RbPt$_{3}$In$_{5}$Ga [Pmmn] by r²SCAN+rVV10 => theoretical density 8.99 g/cm3, decomposition energy (negative if stable) 59 meV/atom, cohesive energy per atom 4.02 eV atom⁻¹, DOS at E$_{F}$ 0.37 per eV per atom
Ir$_{4}$B$_{3}$ [Immm] by r2SCAN => theoretical density 16.24 g/cm3, cohesive energy per atom 6.75 eV atom⁻¹, DOS at E$_{F}$ 0.471 per eV per atom
Li$_{2}$Ba$_{3}$CaSi$_{2}$N$_{6}$ [Cc] by r2SCAN => theoretical density 4.46 g/cm3, cohesive energy per atom 4.61 eV atom⁻¹
Sr$_{2}$Pd$_{2}$Pt [Immm] by r2SCAN => theoretical density 8.38 g/cm3, decomposition energy (negative if stable) 39 meV/atom, cohesive energy per atom 4.21 eV atom⁻¹, DOS at E$_{F}$ 0.28 per eV per atom